With PET-OMat-S+D3(BJ) (machine-learned potential), we obtain for TlGaS2 (P-6m2) a lowest optical phonon at the zone centre (negative if imaginary) of 20.15 cm⁻¹.

Calculations on cubic intermetallic LiRhAl₂ (Fm3̄m) (+2% equibiaxial strain in (001), other strain components zero) with PET-OMat-S (machine-learned potential) yield a lowest optical phonon at the zone centre (negative if imaginary) of 177.2 cm⁻¹.

Calculations on β-tin (I4₁/amd) (+1% (001) biaxial strain) with PW91 yield a lowest optical phonon at the zone centre (negative if imaginary) of 36.24 cm⁻¹.

Calculations on monoclinic SiCl₃ (C2/m) (+4.5% [010]/[100] shear strain) with rev-vdW-DF2 yield a lowest optical phonon at the zone centre (negative if imaginary) of 27.70 cm⁻¹.

Calculations on LuTaO4 (Pmn21) with DFT (PBEsol) yield a lowest optical phonon at the zone centre (negative if imaginary) of 17.85 cm⁻¹.

Calculations on rhombohedral ordered AlP₀.₅As₀.₅ (R3m) with PET-OMAD-S (machine-learned potential) yield a lowest optical phonon at the zone centre (negative if imaginary) of 79.63 cm⁻¹.

With non-SCC DFTB+LJ (tight binding), we obtain for a sheet of MoS2 (+2% biaxial strain in its plane) a lowest optical phonon at the zone centre (negative if imaginary) of 480.2 cm⁻¹.

Calculations on orthorhombic ordered Cs₀.₅Li₀.₅Ge (Imm2) with PET-MAD-S 1.6 (machine-learned potential) (remark: doubtful: it relaxed to a cell whose proportions differ from the given one's by over 8%) yield a lowest optical phonon at the zone centre (negative if imaginary) of 37.59 cm⁻¹.